## Mo₄TeS₇ (space group No. 160)
HSE06 results
remark: doubtful: it includes the strain energy of another functional's geometry
energy of mixing from MoS2 and MoTe2 in the R3m structure: 6.876 meV/atom